Computed values

## potassium copper magnesium sulfide (KCuMgS2) (P2/c)
r2SCAN results
cell volume per atom: 23.6 Å³ per atom